Computed values

Crystal  Symmetry  System  Functional  Remark  Highest phonon wavenumber at q = 0 (without LO–TO splitting) [cm⁻¹]
MoCoRh5Al  Pmmm  -  r²SCAN  without LO-TO splitting  293
orthorhombic PdTiZn2  Pmmn, No. 59  -  GGA-PBEsol  without LO-TO splitting  277
tetragonal HgNaSb  P4/nmm, No. 129  -  PET-OMat-S (machine-learned potential)  without LO-TO splitting  145
fluorite-type PtSn2  Fm-3m  -  MACE-MPA-0 (machine-learned potential)  without LO-TO splitting  124
orthorhombic AgBaPdSr  Amm2, No. 38  -  GGA-PBEsol  without LO-TO splitting  126
cubic Li3Tl  Fm-3m, No. 225  -  rVV10  without LO-TO splitting  331
trigonal BiLaO6Rh  P312, No. 149  -  MACE-MPA-0 (machine-learned potential)  without LO-TO splitting  571
tetragonal NbTiZn2  P4/mmm, No. 123  +2% uniaxial strain along [100], other dimensions held  HSE06  without LO-TO splitting  280
rhombohedral F6FeFr  R-3m, No. 166  on the lattice of FrRuF6  HSE06  without LO-TO splitting  683
monoclinic MoTa2W2  C2/m, No. 12  -  PET-MAD-S 1.6 (machine-learned potential)  without LO-TO splitting  190
rhombohedral AuNi4  R-3m, No. 166  at 8 GPa  CHGNet 0.3.0 (machine-learned potential)  without LO-TO splitting  291
tetragonal In2Ni3W  P4/mmm, No. 123  -  HSEsol  without LO-TO splitting  227
CdHgZn2S4  P-42m  -  vdW-DF-cx  doubtful: the differences between the cells may be largely numerical noise or rounding; without LO-TO splitting  304
tetragonal NbNi4  I4/m, No. 87  -  GGA-PBEsol  without LO-TO splitting  248
cubic Cl6Cs2MgPb  Fm-3m, No. 225  -  GGA-PBEsol  without LO-TO splitting  277
orthorhombic NbNi8V3  Immm, No. 71  +1% biaxial strain in the (001) plane  CHGNet 0.3.0 (machine-learned potential)  without LO-TO splitting  249
tetragonal P2ScTi  P4/mmm, No. 123  -  HSE06  without LO-TO splitting  421
tetragonal Al2AuNb  P4/mmm, No. 123  -1% biaxial strain in the (100) plane  r²SCAN  without LO-TO splitting  340
WPdCo  Cmcm  -  GGA-PBEsol  without LO-TO splitting  287
monoclinic Ga3In3P4Sb2  Cm, No. 8  +1.6% biaxial strain in the (001) plane, other dimensions held  r²SCAN  without LO-TO splitting  330
MnRh2Ga  Fm-3m  +1.5% uniaxial strain along [001]  MACE-MPA-0 (machine-learned potential)  without LO-TO splitting  207
trigonal C3Ta2Ti3V  P3m1, No. 156  -  PET-OMAD-S (machine-learned potential)  without LO-TO splitting  664
trigonal ordered Mg0.5Cd0.5S0.5Te0.5  P3m1, No. 156  +1% uniaxial strain along [0001]  HSEsol  without LO-TO splitting  349
tetragonal ordered BeS0.5Te0.5  I-42d, No. 122  +2.4% biaxial strain in the (001) plane  r²SCAN  without LO-TO splitting  568
tetragonal Al2Sc3Zn  P4/mmm, No. 123  -3% biaxial strain in the (110) plane  r²SCAN  without LO-TO splitting  326
MgZn3S4  C2/m  on the lattice of MgCd3S4  GGA-PBEsol  without LO-TO splitting  278
tetragonal dipalladium silicide (Pd2Si)  I4/mmm, No. 139  -  LDA  without LO-TO splitting  311
orthorhombic CrIrRu5Ti  Amm2, No. 38  at 4 GPa  r²SCAN  without LO-TO splitting  249
linzhiite (iron disilicide)  -  -  vdW-DF3-opt1  without LO-TO splitting  547
Pt2Ni2CuRu3  Fmmm  +1% biaxial strain in the (001) plane  GGA-PBEsol  without LO-TO splitting  263
trigonal ordered HfS0.5SeTe0.5  P3m1, No. 156  -  rVV10  without LO-TO splitting  276
Ba6GeO8  Fm-3m  -  r²SCAN  without LO-TO splitting  469